Simulation summary

compound	space group	case	functional	remark	result
hafnia (HfO₂)	Pca2₁	(Sr_Hf–Ta_Hf) defect complex, spin-1/2 center with charge -2 and roughly C1 symmetry	DD-PBE0 on HSE06 geometries	the electron may be partly the host's own	net spin on all the Hf atoms 0.06 electrons; net spin on all the O atoms 0.23 electrons; net spin on all the Sr atoms 0.00 electrons; net spin on all the Ta atoms 0.70 electrons
substitutional As on the Ta site 0.9 Å below the N-terminated ε-TaN(101̄1) surface	-	off-site relaxation of As	rev-vdW-DF2	metastable, as a structure with a displaced host atom lies lower	height of As above the clean surface's top atoms 0.12 Å; displacement of As from the lattice site 1.64 Å; distance from As to the nearest N 2.05 Å; distance from As to the nearest Ta 2.64 Å; Bader charge of As -0.13 e; largest displacement of a host atom 1.15 Å
amorphous carbon-doped silicon oxide (SiCOH) with a methyl/Si molar ratio of one third (represented by Si₃₀C₁₀O₅₅H₃₀)	-	reaction Si-CH3 + HBr → Si-Br + CH4 of one molecule with one Si-CH3 bond, for one 1.84 Å Si–C bond selected for low transition-state energy, attacked Si coordinated by 3 O and 1 C, leaving C by 3 H and 1 Si, at 111°, 111° and 111° to the breaking bond	rev-vdW-DF2 on r2SCAN+rVV10 geometries	not checked against measurements; the glass is a bond-switching model	energy of the molecule beside the bond before it reacts (relative to the free gas and the empty glass) -0.37 eV
heavily carbon-doped InN (P63mc, 6.25% of the indium replaced, 2.0×10²¹ dopant atoms/cm³)	-	periodic neutral doping, host r2SCAN lattice, single mirror plane at the site, without spin-orbit coupling	LAK on r2SCAN geometries	not checked against measurements; the host is distorted throughout the cell	Fermi level above the conduction band edge (undoped host with as many electrons in jellium) 2.031 eV
LiNbO3-type lithium tantalate	-	Pt_Li	HSE06 hybrid DFT	a further charge may be stable	lowest stable charge -1 e
cubic ZnS (F-43m) with Br on 6.25% of the S sites (1.6×10²¹ cm⁻³)	-	periodic array of neutral dopants, at the undoped r2SCAN lattice, no spin-orbit coupling	LAK on r2SCAN geometries	the same calculation in HSE06 missed its lab check; the sampled k-points may miss some valleys	optical effective mass of the electrons 0.511 m_e; unscreened plasma energy 2.07 eV
the aqueous cleavage of the Si-N bond of SiF3-NHSiF3 (a cluster model of silicon nitride) by F⁻	-	3 further explicit waters, etchant at 1 mol/L, an alternative to the lowest path found, associative path	ωB97M-V/C-PCM//B3LYP-D4	this method missed its lab check; ωB97M-V's Si-N barriers are far below those from measured etch rates	Gibbs energy barrier at 25 °C (largest rise from the reactants or any minimum reached first) 57.7 kJ/mol
buckled-dimer Si₀.₅Ge₀.₅(100)p(2×2) surface without adsorbates	-	Cl atom (in ClH2Si; bonded to Si) of reacted SiH2Cl2 (split into ClH2Si (on Ge) and Cl (on Si)), adsorbed at an areal density of 0.82/nm²	HSE06 ΔSCF on r2SCAN+rVV10 geometries	its lab check passed, but had no case like this; one random arrangement of the alloy; other products may be lower	core-level Cl 2p3/2 binding energy (from the vacuum level of the adsorbate-free surface, calibrated to one measured line) 204.53 eV